{"formula": "(001)-oriented silicon with an otherwise bare 2×1 surface and rebonded SB step edges", "case": "reaction CH3* + H* → CH4(g) (recombinative desorption) at the two atoms of the upper terrace's last dimer (Ge-CH3 and Ge-H), lateral cell area of 4.73 nm²", "xc": "RPBE//r2SCAN+rVV10", "remark": "r2SCAN+rVV10 missed its lab check on barriers; a higher saddle may lie on the way; other bonds change too; the steps were kept buckled, though a level form with spins is lower in some methods; the surface rearranged as it relaxed", "E_act [eV]": 2.01}
{"formula": "hydroxylated monoclinic ZrO2(-111), with 2.3 terminal OH, 2.3 bridging OH and 2.3 H2O per nm²", "case": "etch step *Zr + *OH + HBr(g) → *Zr-Br + H2O(g) (HBr turning OH into H2O), 1.33 nm² slab model", "xc": "r2SCAN+rVV10", "remark": "not checked against measurements; no saddle was found", "kinetic barrier from the starting point of the reaction pathway [eV]": 0.00, "effective activation energy E_a,eff (largest rise from any state to any subsequent state, desorption included) [eV]": 1.19}
{"formula": "otherwise H-terminated Si(110)", "case": "reaction SiH3CH3(g) → SiH3* + CH3* (dissociative adsorption) at two bonded surface atoms (bare Si and bare Si), lateral cell area of 1.25 nm²", "xc": "r2SCAN+rVV10", "remark": "this method missed its lab check on barriers", "ΔE‡ (from the adsorbed state) [eV]": 1.29, "apparent activation energy (TS relative to the separated reactants) [eV]": 0.76, "activation energy of the reverse reaction [eV]": 3.10, "max(E_j − E_i) over all states i and later states j of the reaction path [eV]": 1.29}
{"formula": "clean (110) facet of W", "case": "reaction HfCp(OMe)3 → HfC8H12O3* + H* + H* (in which further bonds part too; HfCp(OMe)3 = (cyclopentadienyl)trimethoxohafnium), slab cell with a surface area of 1.13 nm²", "xc": "optB88-vdW//r2SCAN+rVV10", "remark": "r2SCAN+rVV10 missed its lab check on barriers", "barrier height measured from the adsorbed state [eV]": 0.94, "apparent barrier (transition state vs. separated reactants) [eV]": -2.44}
{"formula": "hydroxylated monoclinic HfO2(001), with 7.6 bridging OH per nm²", "case": "reaction O-H* + ZrCl4 → O-ZrCl3* + HCl (first ligand exchange), lateral cell size 1.06 nm²", "xc": "r2SCAN+rVV10", "remark": "this method missed its lab check on barriers; a higher saddle may lie on the way; a lower path may exist", "intrinsic activation energy (adsorbed state to transition state) [eV]": 1.25, "ΔE‡ relative to separated reactants [eV]": -1.63, "E(TS) − E(adsorbed products) [eV]": 0.54, "overall ΔE‡ including the desorption step (greatest rise from any state to any that follows it) [eV]": 1.37}
{"formula": "Nb(110) + 3.3 F nm⁻² (terrace)", "case": "etch step *NbOF2 + *F → NbOF3(g) (the Nb is an adatom, and takes F from the terrace), A = 1.23 nm² per surface cell", "xc": "RPBE//r2SCAN+rVV10", "remark": "not checked against measurements; its electronic state is in doubt", "E_act [eV]": 0.51, "reverse reaction barrier with the products still adsorbed [eV]": 0.24, "E_a,overall (largest rise from any state to a later one, incl. desorption) [eV]": 1.79}
{"formula": "amorphous SiO2 with 4.1 OH per nm²", "case": "reaction O-H* + (O)2AlCl* → (O)3Al* + HCl (later ligand exchange; following O-H* + AlCl3 → O-AlCl2* + HCl and then O-H* + O-AlCl2* → (O)2AlCl* + HCl; the grafted Al is bonded to two O and one OH of the surface), 1.45 nm² cell", "xc": "HSE06-D3(BJ)//r2SCAN+rVV10", "remark": "r2SCAN+rVV10 missed its lab check on barriers; one patch of a glass that a learned potential made", "E_act [eV]": 1.05, "reverse activation barrier measured from the adsorbed final state [eV]": 0.01, "E_a,overall incl. desorption (largest energy increase from any state to a later one) [eV]": 1.47}
{"formula": "a-Si₃N₄ surface bearing 4.3 NH₂ groups and 4.3 NH groups per nm²", "case": "reaction NH2* + PhSH → SPh* + NH3 (PhSH = benzenethiol), slab cell with a surface area of 1.16 nm²", "xc": "HSE06-D3(BJ)//r2SCAN+rVV10", "remark": "r2SCAN+rVV10 missed its lab check on barriers; a lower path may exist; its edge-sharing tetrahedra may be unusually reactive; one patch of a glass that a learned potential made; the slab has a lower form", "barrier height measured from the adsorbed state [eV]": 0.98, "apparent barrier (transition state vs. separated reactants) [eV]": 0.01}
{"formula": "bare Mo(110)", "case": "etch step SF6(g) → 4 F (each on 3 Mo) + SF2 (on 2 Mo) (SF6 breaking its S-F bond), 1.12 nm² cell", "xc": "r2SCAN+rVV10", "remark": "not checked against measurements", "barrier height measured from the adsorbed state [eV]": 0.08, "energy of the transition state relative to the isolated reactants [eV]": -0.20, "activation energy of the reverse reaction [eV]": 9.38, "largest cumulative energy rise between any state and a later one on the reaction pathway [eV]": 0.08}
{"formula": "Si₄₆N₃₂C₂₆H₂₈ model of a-SiCN:H at 21 at% H", "case": "reaction Si-H + NH3 → Si-NH2 + H2 of one molecule with one Si-H bond, for cleavage of one typical Si–H bond of length 1.49 Å, Si center bound to 1 H, 1 N and 2 C, departing H bound to 1 Si", "xc": "r2SCAN on r2SCAN+rVV10 geometries", "remark": "barely checked against measurements; the glass is a bond-switching model; other bonds change too; this glass's gap and easiest reactions may be those of defects; probably about 0.2 eV too low, to judge by coupled cluster on molecules; the highest of 2 saddles; a higher saddle may lie on the way", "transition-state energy above the molecule's lowest state beside the bond [eV]": 1.63}
{"formula": "clean TiN(100)", "case": "reaction Ru(EtCp)(dmpd) → Ru(dmpd)* + EtCp* (Ru(EtCp)(dmpd) = (2,4-dimethylpentadienyl)(ethylcyclopentadienyl)ruthenium) at a full inhibitor layer of butanethiol (bound by BuSH → C4H9S* + ½ H2; 5.6 per nm²), less one molecule per cell,, slab cell with a surface area of 1.78 nm²", "xc": "rev-vdW-DF2//r2SCAN+rVV10", "remark": "not checked against measurements; from a constrained structure, not a true saddle; its electronic state is in doubt; the reference layer relaxed to a lower form", "barrier height measured from the adsorbed state [eV]": 6.72}
{"formula": "H-covered AlN(0001) surface", "case": "reaction NH3(g) + H* → NH2* + H2(g) (exchange with a surface group; the molecule's H atom bonds to the surface group's H atom, and the rest of the molecule stays on the surface) at a surface Al atom, three out of four top-layer atoms carry H, 1.00 nm² simulation cell", "xc": "rev-vdW-DF2//r2SCAN+rVV10", "remark": "not checked against measurements", "ΔE‡ (from the adsorbed state) [eV]": 1.40, "apparent activation energy (TS relative to the separated reactants) [eV]": -1.12, "reverse activation barrier measured from the adsorbed final state [eV]": 0.66}
{"formula": "amorphous SiOCN containing 11 atomic percent hydrogen (modeled as Si₄₀O₄₀N₁₈C₁₀H₁₄)", "case": "reaction Si-N + NH3 → Si-NH2 + H-N of one molecule with one Si-N bond, mean of representative bonds, n = 3", "xc": "r2SCAN on r2SCAN+rVV10 geometries", "remark": "barely checked against measurements; the glass is a bond-switching model; probably about 0.2 eV too low, to judge by coupled cluster on molecules; at some sites the attacked bond doesn't fully break; at some sites a higher saddle may lie on the way; at some sites it includes the molecule's move from another atom, where it may react more easily", "transition-state energy above the molecule's lowest state beside the bond [eV]": 2.66}
{"formula": "amorphous WO₃ with an OH density of 4.1 nm⁻², as a model of native W oxide", "case": "reaction Ru(tmm)(CO)3 → C7H5O3Ru* + H* (by C-H scission; Ru(tmm)(CO)3 = tricarbonyl(trimethylenemethane)ruthenium), slab cell with a surface area of 1.46 nm²", "xc": "rev-vdW-DF2//r2SCAN+rVV10", "remark": "r2SCAN+rVV10 missed its lab check on barriers; one patch of a glass that a learned potential made", "barrier height measured from the adsorbed state [eV]": 1.93, "apparent barrier (transition state vs. separated reactants) [eV]": 1.34}
{"formula": "amorphous Ta2O5 with 4.7 OH per nm²", "case": "reaction C2H3O2* + H2O → AcOH + OH* at a full inhibitor layer of acetic acid (bound by AcOH + OH* → C2H3O2* + H2O; 3.9 per nm²), 1.27 nm² cell", "xc": "rev-vdW-DF2//r2SCAN+rVV10", "remark": "r2SCAN+rVV10 missed its lab check on layers' densities and losses; includes a rearrangement of the surface; one patch of a glass that a learned potential made; the reference surface relaxed to a lower form; the slab has a lower form", "barrier height measured from the adsorbed state [eV]": 0.16}
{"formula": "otherwise bare Si₀.₇₅Ge₀.₂₅(001)-2×1", "case": "reaction Cl* + H* → HCl(g) (recombinative desorption) at the two atoms of one dimer (Si-Cl and Si-H), lateral cell area of 2.41 nm²", "xc": "RPBE//r2SCAN+rVV10", "remark": "r2SCAN+rVV10 missed its lab check on barriers; a higher saddle may lie on the way; one random arrangement of the alloy; the saddle may be that of another motion; the surface rearranged as it relaxed", "E_act [eV]": 2.30, "reverse activation barrier with an intermediate as starting state [eV]": 0.72, "E_a,overall incl. desorption (largest energy increase from any state to a later one) [eV]": 2.30}
{"formula": "bare Rh(111)", "case": "reaction F* + H* → HF (ligand's removal by adsorbed hydrogen; following HF → F* + H*), 0.99 nm² cell", "xc": "RPBE//r2SCAN+rVV10", "remark": "not checked against measurements; its electronic state is in doubt; r2SCAN+rVV10's magnetism here may be an artefact", "E_act [eV]": 0.65, "reverse activation barrier measured from the adsorbed final state [eV]": 0.70}
{"formula": "clean GaN(101̄0) surface", "case": "etch step *NH + HBr(g) → Br (on 1 Ga) + *NH-H (HBr splitting its H-Br bond; once the site has reacted with 1 HBr), 0.99 nm² slab model", "xc": "RPBE//r2SCAN+rVV10", "remark": "not checked against measurements", "barrier height ΔE‡ above the adsorbed pre-reaction complex [eV]": 0.65, "E(TS) − E(separated reactants) [eV]": 0.56, "reverse barrier height [eV]": 1.71}
{"formula": "a-SiO₂ (1 OH per 6 Si, Si₃₆O₇₅H₆ supercell)", "case": "reaction Si-O + HCl → Si-Cl + H-O of one molecule with one Si-O bond, bond with the minimum transition-state energy among those sampled", "xc": "rev-vdW-DF2 on r2SCAN+rVV10 geometries", "remark": "barely checked against measurements; the glass is a bond-switching model; probably about 0.2 eV too low, to judge by coupled cluster on molecules; a higher saddle may lie on the way", "transition-state energy above the molecule's lowest state beside the bond [eV]": 1.05}
{"formula": "otherwise H-covered 4H-SiC(0001) with bilayer steps", "case": "reaction SiHCl(g) → SiHCl* (addition to dangling bonds; one Si atom bonds to the bare site) at a bare C atom at a step's edge, a neighbouring C bears H, 2.62 nm² cell", "xc": "r2SCAN+rVV10", "remark": "this method missed its lab check on barriers; no saddle was found", "reaction barrier referenced to the starting point of the path [eV]": 0.00}
{"formula": "model native oxide of Mo: a-MoO₃, 4.1 OH nm⁻²", "case": "reaction C3H9OSi* + H* → C3H10OSi at a full inhibitor layer of (dimethylamino)trimethylsilane (bound by SiMe3(NMe2) + H* → SiC3H9* + C2H7N; 2.7 per nm²), slab cell with a surface area of 1.46 nm²", "xc": "HSE06-D3(BJ)//r2SCAN+rVV10", "remark": "r2SCAN+rVV10 missed its lab check on layers' densities and losses; an approximate top, which may be no true saddle; one patch of a glass that a learned potential made", "ΔE‡ [eV]": 0.76}
{"formula": "bare GaAs (001) slab with a c(4×4)β surface reconstruction", "case": "reaction SiH4(g) → SiH3* + H* (dissociative adsorption) at the two atoms of one dimer (bare As and bare As), central dimer of the block, 1.28 nm² surface cell", "xc": "RPBE//r2SCAN+rVV10", "remark": "r2SCAN+rVV10 missed its lab check on barriers", "ΔE‡ (from the adsorbed state) [eV]": 1.60, "apparent activation energy (TS relative to the separated reactants) [eV]": 1.79, "max(E_j − E_i) over all states i and later states j of the reaction path [eV]": 1.79}
{"formula": "amorphous TiO2 with 4.1 OH per nm²", "case": "reaction O-H* + MoCl5 → O-MoCl4* + HCl at a full inhibitor layer of bis(dimethylamino)dimethylsilane (bound by SiMe2(NMe2)2 + H* → SiC4H12N* + C2H7N; 2.0 per nm²), 1.46 nm² cell", "xc": "optB88-vdW//r2SCAN+rVV10", "remark": "not checked against measurements; one patch of a glass that a learned potential made; the adsorbed precursor is ionized, so this holds only at about one per cell", "barrier height measured from the adsorbed state [eV]": 0.69}
{"formula": "amorphous InGaZnO₄ with an areal OH density of 6.9 groups/nm²", "case": "reaction O-H* + Si2Cl6 → O-Si(SiCl3)Cl2* + HCl (first ligand exchange; SiCl3 = trichlorosilyl), lateral cell area of 1.16 nm²", "xc": "ωB97M-V//r2SCAN+rVV10", "remark": "r2SCAN+rVV10 missed its lab check on barriers; a barrierless path may exist; a more strongly bound state lies off this path; one patch of a glass that a learned potential made", "ΔE‡ (from the adsorbed state) [eV]": 0.42, "E_a,overall incl. desorption (largest energy increase from any state to a later one) [eV]": 0.46}